First-principles data

| crystal | system | functional | remark | result |
|---|---|---|---|---|
| amorphous germanium-oxygen (33.3 at.% Ge and 66.7 at.% O) | Si at the Ge position (SiGe), site-to-site average | hybrid DFT (HSE06) | this method failed its lab check; a learned potential made the glass; only 3 of 6 sites gave a value; the carrier often lies away from the defect | transition level above valence band (-1/-2) 4.47 eV; transition level below conduction band (-1/-2) 0.69 eV |
| amorphous zirconium-oxygen (33.3 at.% Zr and 66.7 at.% O) | La at the Zr position (LaZr), site-to-site average | DFT (r2SCAN) | the same calculation in HSE06 failed its lab check; a learned potential made the glass | transition level above valence band (0/-1) 0.36 eV |
| amorphous indium-gallium-zinc-oxygen (14.3 at.% In, 14.3 at.% Ga, 14.3 at.% Zn and 57.1 at.% O) | Si at the Zn position (SiZn), site-to-site average | hybrid DFT (HSE06) | this method failed its lab check; a learned potential made the glass; often metastable; the carrier often lies away from the defect | transition level above valence band (+2/0) 2.99 eV; transition level below conduction band (+2/0) -0.24 eV |
| amorphous aluminum-hafnium-oxygen (25 at.% Al, 12.5 at.% Hf and 62.5 at.% O) | Be at the Al position (BeAl), site-to-site average | DFT (r2SCAN) | the same calculation in HSE06 failed its lab check; a learned potential made the glass | transition level above valence band (0/-1) 0.32 eV |